crystal; space group; case; method; remark; change in volume [%]
lead-tin yellow type I (Pb2SnO4); No. 135; at 4 GPa; GGA-PBE; -; -6.844
CaFe2HfO6; R32; at 6 GPa; GGA-PBEsol; -; -7.209
Au6Cs4S5; No. 157; at 2 GPa; r²SCAN; -; -10.47
PbCdAsCl; No. 156; at 3 GPa; rev-vdW-DF2; -; -8.895
Ge3SnS2Te2; P4/mmm; at 0.5 GPa; r²SCAN; -; -0.843
beta-gallium selenide; No. 194; at 1 GPa; PBE+D3(BJ); -; -3.058
1T-PtSe2; P-3m1; at 1 GPa; PBE+D3(BJ); -; -1.563
Mg5ZnO6; P31m; at 15 GPa; GGA-PBEsol; -; -14.48
ZrFe2SrO6; No. 123; at 6 GPa; DFT-LDA; -; -2.461
NiCoIn; P63/mmc; at 12 GPa; GGA-PBE; -; -7.343
Si3C; R3m; at 5 GPa; GGA-PBEsol; -; -3.877
SnZnO2; P4mm; at 3 GPa; PBE+D3(BJ); -; -8.301
Pb2TiHfO6; P4/mmm; at 2 GPa; r²SCAN; -; -1.042
Sb2Te3; R-3m; at 1.5 GPa; PBE+D3(BJ); -; -3.142
InGaS2; P-6m2; at 2 GPa; PBE+D3(BJ); -; -5.295
CrFeHgZn; P4mm; at 6 GPa; GGA-PBEsol; not the ground state; -4.483
AuAlO2; R-3m; at 6 GPa; GGA-PBE; -; -3.899
Al2YLuO6; No. 123; at 4 GPa; GGA-PBEsol; -; -1.751
Ag3Li3PAs; No. 156; at 10 GPa; GGA-PBEsol; -; -12.07
PbSi3CGe3; No. 160; at 6 GPa; r²SCAN; -; -5.965
CrMgK2F6; No. 139; at 5 GPa; GGA-PBE; -; -7.436
hexagonal boron nitride; -; at 4.5 GPa; rev-vdW-DF2; -; -8.432
Ge2InGaTe5; No. 156; at 3 GPa; rVV10; -; -6.784
scheelite-type NaO4I; I41/a; at 6 GPa; GGA-PBE; -; -14.01
MnTe (manganese telluride); No. 194; at 4 GPa; GGA-PBEsol; -; -9.918
4H-silicon carbide; -; at 4 GPa; GGA-PBEsol; -; -1.724
PbSi3C2Ge2; No. 156; at 6 GPa; rev-vdW-DF2; -; -6.281
RuSnAs2; No. 160; at 2 GPa; GGA-PBEsol; -; -2.544
BiIn3Ni8; No. 187; at 1.5 GPa; GGA-PBE; -; -1.149
InLaN2; No. 123; at 3 GPa; r²SCAN; -; -2.119
D019 V3Sn; P63/mmc; at 4 GPa; r²SCAN; -; -2.477
3R-WSe2; R3m; at 3 GPa; PBE+D3(BJ); -; -4.732